At the r2SCAN meta-GGA level, CsCrNb2O7 [Pmc21] shows a magnetic moment of 0.3 μB/atom.
At the GGA-PBE level, TiSiC2 [P3m1] (pressurized to 9 GPa) shows a lattice constant a of 3.151 angstrom, a c-axis lattice parameter of 10.51 angstrom, a crystal density of 3.676 g/cc, a mean nearest-neighbour (NN) spacing of 1.919 angstrom, a shortest center-to-vertex distance in the C coordination polyhedron of 1.871 angstrom and a longest C bond length in the first coordination shell of 2.059 angstrom.